Calculated properties

We ran r2SCAN on the 197Au Mössbauer resonance in Ag3AuSSe [I213, no. 199] and found that its gold quadrupole splitting Δ is -4.56 mm/s, its Vzz(Au) is -43.0 ×10²¹ V/m² and its Au quadrupolar asymmetry parameter ηQ is 0.00.
We ran r2SCAN+rVV10 on AsCdInS [R3m, no. 160] and found that its one-dimensional rms displacement of Cd atoms at 298 K is 0.134 angstrom, its one-dimensional rms displacement of In atoms at 298 K is 0.122 angstrom, its one-dimensional rms displacement of As atoms at 298 K is 0.116 angstrom and its one-dimensional rms displacement of S atoms at 298 K is 0.116 angstrom.
When a N self-interstitial (N_{i}) in alpha-Ge3N4 is calculated with r2SCAN with HSE06 band edges (remark: further charges may be stable), the transition level (+1/+3) above Ev is 1.09 eV and the transition level (-3/-1) below Ec is 0.47 eV.
We ran r2SCAN on Cr2IrV8 [C2/m, no. 12] and found that its Vzz(Ir) is 5.22 ×10²¹ V/m² and its Ir quadrupolar asymmetry parameter ηQ is 0.43.
We ran r2SCAN + SOC on Nb2FeP [P21/m] and found that its mL(Fe) with the spin axis along [−0.65 −0.23 1] is 0.062 μ_B and its mL(Fe) with the spin axis along [1 −0.17 0.48] is 0.055 μ_B.
We ran HSE06 + SOC on In0.4375Al0.5625P/AlAs0.625P0.375 on GaAs(001) and found that its conduction band offset Ec(second layer) − Ec(first layer) is -0.189 eV.
When the 197Au Mössbauer resonance in AuNbPt [Cmcm, no. 63] is calculated with r2SCAN, the gold quadrupole splitting Δ is -0.42 mm/s, the Vzz(Au) is -3.54 ×10²¹ V/m² and the Au quadrupolar asymmetry parameter ηQ is 0.90.
We ran r2SCAN on F5HgRb2 [C2/c, no. 15] and found that its Hg NQCC (absolute value) is 120 MHz and its frequency of the uppermost Hg NQR line is 63.3 MHz.
When As4Fe [C2/m, no. 12] is calculated with HSE06 + SOC, the undoped electrical conductivity over relaxation time at 600 K is 0.010 ×10¹⁸ per Ω m s and the undoped electrical conductivity over relaxation time at 900 K is 0.18 ×10¹⁸ per Ω m s.
When Fd-3m Ge(100) on P-4m2 Si3Ge(110) [diamond structure (100)], fit 2 is calculated with r2SCAN+rVV10 (remark: not checked against measurements), the valence band offset Ev(film) − Ev(substrate) is 0.48 eV and the conduction band offset Ec(film) − Ec(substrate) is 0.38 eV.
We ran r2SCAN+rVV10 on BiHgI [C2/m, no. 12] and found that its Hg NQCC (absolute value) is 228 MHz and its frequency of the uppermost Hg NQR line is 131 MHz.
We ran HSE06 + SOC on Li8Pb3 [R-3m, no. 166] and found that its intrinsic Seebeck coefficient along the a axis at 300 K is 2 μV/K and its intrinsic Seebeck coefficient along the a axis at 600 K is 5 μV/K.